{"compound": "adlayer of COD on Ru(0001)", "system": "1.59 nm² cell, cod: 1,5-cyclooctadiene", "method": "RPBE//rev-vdW-DF2", "remark": "not checked against measurements; lies above a mixture of thinner and denser layers in rev-vdW-DF2", "mean adsorption energy per adsorbate at 2.5 per nm² (negative values mean binding) [eV]": 0.32}
{"compound": "layer of C₆H₆ adsorbed on the molybdenum/silicon-terminated (110) face of tetragonal-phase MoSi₂", "system": "periodic surface cell of 1.61 square nanometres", "method": "RPBE//rev-vdW-DF2", "remark": "not checked against measurements", "mean adsorption energy per adsorbate at 0.6 per nm² (negative values mean binding) [eV]": 0.31, "mean adsorption energy per adsorbate at 1.2 per nm² (negative values mean binding) [eV]": 0.33, "mean adsorption energy per adsorbate at 1.9 per nm² (negative values mean binding) [eV]": 0.34, "mean adsorption energy per adsorbate at 2.5 per nm² (negative values mean binding) [eV]": 0.40, "mean adsorption energy per adsorbate at 3.1 per nm² (negative values mean binding) [eV]": 0.40, "mean adsorption energy per adsorbate at 3.7 per nm² (negative values mean binding) [eV]": 0.45}
{"compound": "AlF overlayer on Mo(321)", "system": "periodic surface cell of 1.11 square nanometres", "method": "rev-vdW-DF2", "remark": "not checked against measurements; lies above a mixture of thinner and denser layers in rev-vdW-DF2", "mean adsorption energy per adsorbate at 3.6 per nm² (negative values mean binding) [eV]": -3.15, "mean adsorption energy per adsorbate at 7.2 per nm² (negative values mean binding) [eV]": -3.07, "mean adsorption energy per adsorbate at 9.0 per nm² (negative values mean binding) [eV]": -3.09, "mean adsorption energy per adsorbate at 11.7 per nm² (negative values mean binding) [eV]": -3.02}
{"compound": "CH₂CHCHCH₂ overlayer on Rh(111)", "system": "periodic surface cell of 1.01 square nanometres", "method": "RPBE//rev-vdW-DF2", "mean adsorption energy per adsorbate at 1.0 per nm² (negative values mean binding) [eV]": -0.99, "mean adsorption energy per adsorbate at 2.0 per nm² (negative values mean binding) [eV]": -0.87, "mean adsorption energy per adsorbate at 3.0 per nm² (negative values mean binding) [eV]": -0.68, "mean adsorption energy per adsorbate at 4.0 per nm² (negative values mean binding) [eV]": 0.02}